| formula | space group | system | functional | result |
|---|---|---|---|---|
| ZrTi2 | P6/mmm | (11-21) surface | LDA | γ_surf 2.19 J m⁻² |
| PuNbO4 | C2/c, No. 15 | - | r2SCAN | ΔH_f -3.27 eV per atom |
| L10 MnAl | - | - | r²SCAN with the RPA's correction | mean energy of a vacancy set including the random-phase approximation correction 1.89 eV |
| Sr6Cu3N5 | P42mc | - | r2SCAN | density 4.79 g cm⁻³; energy relative to competing phases -14 meV/atom; E_coh 3.93 eV per atom |